r2SCAN run on orthorhombic AgLaBaS₃ [#63], Cl substituting for S (ClS) (5-fold site), 1 out of 18 finished: ΔE_sub = 0.49 eV
PBEsol run on BeHg2ZnSeTe3 [Pm] (remark: doubtful: the gap is so narrow that the bands may be inverted) finished: hole effective mass m_h* harmonically averaged over directions = 0.092 m₀
HISS run on KAuCl2 [C2/m] finished: calculated smallest direct gap = 5.941 eV
r2SCAN+SOC run on Mg2LaPd [Cmcm] finished: density of electronic states g(E) within roughly 0.2 eV on either side of the Fermi level = 0.540 states/eV per atom